{"formula": "W", "sg": "Im-3m", "case": "ordered alloy with Hf substituting for 1 of 16 W atoms, uncharged W15Hf ordered cell, symmetry Pm-3m, pulled along [100] under uniaxial stress", "xc": "r2SCAN", "d(W–W) (most elongated W–W bond, tensile strain ε = 12.5%) [Å]": 3.669, "d(W–W) (most elongated W–W bond, tensile strain ε = 15%) [Å]": 3.783, "d(W–W) (most elongated W–W bond, tensile strain ε = 17.5%) [Å]": 3.899, "d(W–W) (most elongated W–W bond, tensile strain ε = 20%) [Å]": 4.030}